{"compound": "anatase (TiO2)", "system": "Ni dopant on a Ti site (Ni_{Ti}), charge -1, spin 1/2, about D2d symmetry, nucleus: Ti with 6 O at 1.85 to 1.99 Å, 3.75 Å from the atom with the most spin, mean of 4 alike", "method": "r2SCAN on HSE06 geometries", "net spin on the atom (in its Voronoi cell) [electrons]": 0.015}